interstitial O in amorphous InGaZnO4 of low density (4.75 g/cm³), charge -1, with O bonded to Zn at 1.91 Å, In at 2.20 Å, In at 2.57 Å by r²SCAN (remark: a learned potential made the glass; a lower form of another sort isn't counted) => Bader charge of that O -0.87 e